Calculated properties

threefold-coordinated Si atom bonded to two O and one Si near the interface of SiO2 on Si0.75Ge0.25(110) strained to the in-plane lattice constant of Si, 1.4 Å into the amorphous SiO2 from interface 1, total charge 0, reaction: Si-F + H2O → Si-OH + HF
functional: r2SCAN
remark: one path at one site in one model; an end point may not be fully relaxed; the reactants have a lower arrangement; not checked against measurements
initial state (IS) energy with the noninteracting neutral passivated defect and H2O gas molecule as the reference: 0.55 eV

AlN(10-10), with one F on each top Al and one H on each top N, recoil ejection of N from the surface, kick along the outward normal to the N atom, which has 4 N-Al bonds to the surface and lies 2.47 Å below the highest atom, 0.93 nm² cell at 0 K
functional: r2SCAN
mean nitrogen-aluminum bond length to the surface before the kick: 1.88 angstrom
net atomic charge from Bader analysis of the N atom about to be kicked: -2.39 e
mean partial charge from Bader analysis on the aluminum attached to it before momentum transfer: 2.41 e

Ir at the Σ13 (510)[001] STGB in bcc Mo, 0.76 nm² per solute atom
functional: r2SCAN
remark: not checked against measurements
energy change on moving the solute from a substitutional site in bulk Mo to its most stable site on either fracture surface: -1.51 eV

OH-terminated α-cristobalite SiO2(101) bearing 4.9 single Si–OH groups per square nanometer, adsorbed product of the step O-Mo(NtBu)2(NMe2)* + H2S → O-Mo(NtBu)2(SH)* + HNMe2 (earlier: Mo(NtBu)2(NMe2)2 binds at O-H and loses NMe2 as HNMe2), adsorption density 0.61 nm⁻²
functional: r²SCAN on r²SCAN+rVV10 geometries
remark: the product may have lower forms
change in the vacuum energy level from the adsorbate-free to the adsorbate-covered surface: -0.42 eV

polar orthorhombic (Pca21) HfO2 with Mg on 3.12% of the cation sites and Ta on 6.25% of the cation sites, stress-free, one quasi-random Hf29Ta2MgO64 cell, single domain, axis 1 the long one and 3 along the polarization as counted from fluorite
functional: LDA
remark: not checked against measurements
d33 piezoelectric coefficient: -2.5 pm/V
d31 piezoelectric coefficient: -1.8 pm/V
d32 piezoelectric coefficient: -1.8 pm/V
d15 piezoelectric coefficient: -1.8 pm/V
d24 piezoelectric coefficient: 7.5 pm/V
effective thin-film piezoelectric constant d33,f, clamped in plane, along c: -3.71 pm/V

the aqueous cleavage of the B-N bond of B(NH2)2-NHB(NH2)2 (a cluster model of boron nitride) by HF2⁻, 3 further explicit waters, etchant at 1 mol/L, associative path
functional: B3LYP-D4/C-PCM
remark: this method missed its lab check
ΔG at 25 °C from the lower to the upper of the two points defining the ωB97M-V barrier: 60.8 kJ mol⁻¹

the first transition state in the aqueous cleavage of the In-As bond of In(OH)2(H2O)-AsH2 (a cluster model of InAs) by acid hydrolysis with H3O⁺, 1 further explicit water, etchant at 1 mol/L, hydrolysis; at this point: 3 H transfers
functional: ωB97M-V/SMD//B3LYP-D4
Wiberg bond index of the In–As bond to the leaving group: 0.80
partial charge on the central In from IAO population analysis: 1.45 e
charge of the departing As atom in the intrinsic atomic orbital basis: 0.11 e

gallium mononitride (GaN), Ga-site Cr, neutral charge state, spin moment 3 μ_B, defect density 1×10²⁰ cm⁻³
functional: PBEsol (partly with r²SCAN force constants) + T-matrix and Boltzmann transport
remark: the same calculation in r2SCAN missed its lab check; leaves out scattering by the defect's spin or reorientation; from a small supercell, whose images affect the defect strongly; the force constants are rough; sensitive to a small gap between the defect's levels
mean phonon-defect scattering rate at 1 THz (mass perturbation only): 0.0031 ns⁻¹
mean phonon-defect scattering rate at 1.5 THz (mass perturbation only): 0.016 ns⁻¹
mean phonon-defect scattering rate at 2 THz (mass perturbation only): 0.053 ns⁻¹
mean phonon-defect scattering rate at 3 THz (mass perturbation only): 0.31 ns⁻¹
mean phonon-defect scattering rate at 4 THz (mass perturbation only): 1.5 ns⁻¹
mean phonon-defect scattering rate at 6 THz (mass perturbation only): 10 ns⁻¹